When H2O adsorbed on a full inhibitor layer of butylphosphonic acid (bound by BuPO3H2 → PC4H10O3* + ½ H2; 5.9 per nm²) on bare Mo(110) slab (surface cell area 1.54 nm²) is calculated with r²SCAN+rVV10 (remark: includes a rearrangement of the surface), the nearest-neighbor distance from the molecule's H to surface C is 2.43 angstrom and the total Bader charge of the adsorbed molecule is -0.01 e.